First-principles data

compound & symmetry & case & method & remark & result \\
\hline
pyrite-type platinum pernitride & - & point defect Ni_Pt, 1 in 16 & r2SCAN & - & lattice constant a 4.806 Å; mean distance from the doped site to its 6 nearest neighbours 2.033 Å; change in volume per atom -0.890 % \\
InAl2Ga2Sb5 & Imm2 & - & r²SCAN+D4 & doubtful: it includes the strain energy of another functional's geometry & energy of mixing from InAl4Sb5 and InGa4Sb5 in the Imm2 structure 3.482 meV/atom \\
Sc2InN & Cmcm, #63 & point defect V_N⁰, 32-atom cell, from the pure elements & LDA & doubtful: it includes the strain energy of another functional's geometry & defect formation energy 5.45 eV \\
ordered Cu7In0.5Ga0.5 & P4/mmm, #123 & point defect V_Cu⁰ (site 3 of 5), 32-atom cell & rMS-RPBEl & - & density of states within about 0.4 eV of the Fermi level 0.304 states/eV per atom \\